F in place of one Si atom in the top plane of the Co/Si-terminated CoSi2(110) surface, F relaxes off the site | rev-vdW-DF2 | height of F above the clean surface's top atoms: 1.40 Å | displacement of F from the lattice site: 2.37 Å | distance from F to the nearest Si: 1.64 Å | Bader charge of F: -0.85 e | largest displacement of a host atom: 0.09 Å
saddle point for F migration into the Si-terminated (110) surface of Mo3Si, θ_F = 1.5 atoms/nm², between the lowest energy minima in the depth ranges 0–2.15 Å and 2.15–4.3 Å | rev-vdW-DF2 | height of F above the clean surface's top atoms: -3.63 Å | distance from F to the nearest Si: 1.75 Å | distance from F to the nearest Mo: 2.08 Å | Bader charge of F: -0.95 e